Calculated properties

1. kesterite-type Cu2ZnGeS4: Boltzmann transport at a constant relaxation time (r2SCAN's bands fitted to HSE06's, with spin-orbit coupling) doping-optimized n-type power factor at 600 K for a 10 fs scattering time 14.3 μW/(cm K²), doping-optimised n-type power factor along the most favourable axis at 600 K for a 10 fs scattering time 19.6 μW/(cm K²), maximum p-type power factor at 600 K (τ = 10 fs) 45.9 μW/(cm K²), best-axis power factor S²σ at optimal hole doping at 600 K for a relaxation time of 10 fs 47.0 μW/(cm K²), inertial (conductivity) effective mass at 10²¹ electrons/cm³ and 600 K 0.77 m0, CRTA Seebeck coefficient α at an n-type doping level of 10²¹ cm⁻³ and 600 K -59 μV K⁻¹
2. CsCu2Br3 (Cmcm), temperature: 600, bands: hse06, doping: 21: Boltzmann transport at a constant relaxation time (r2SCAN's bands fitted to HSE06's, with spin-orbit coupling) doping-optimized n-type power factor at 600 K for a 10 fs scattering time 6.4 μW/(cm K²), doping-optimised n-type power factor along the most favourable axis at 600 K for a 10 fs scattering time 6.8 μW/(cm K²), n-type PF_best/PF_worst at 600 K and the optimal doping for the best axis 1.1, Seebeck coefficient at 600 K and a hole concentration of 10²¹ cm⁻³ in the constant relaxation time approximation 100 μV K⁻¹, hole conductivity effective mass at p = 10²¹ cm⁻³ and 600 K 3.70 m0, p-type Fermi surface complexity factor Nv*K* (10²¹ cm⁻³, 600 K) 0.3
3. Ca2FePdH6 (P-3m1): Boltzmann transport at a constant relaxation time (r2SCAN's bands fitted to HSE06's, with spin-orbit coupling) doping-optimized n-type power factor at 600 K for a 10 fs scattering time 31.4 μW/(cm K²), doping-optimised n-type power factor along the most favourable axis at 600 K for a 10 fs scattering time 35.3 μW/(cm K²), maximum p-type power factor at 600 K (τ = 10 fs) 22.1 μW/(cm K²), best-axis power factor S²σ at optimal hole doping at 600 K for a relaxation time of 10 fs 25.5 μW/(cm K²), inertial (conductivity) effective mass at 10²¹ electrons/cm³ and 600 K 0.79 m0, CRTA Seebeck coefficient α at an n-type doping level of 10²¹ cm⁻³ and 600 K -86 μV K⁻¹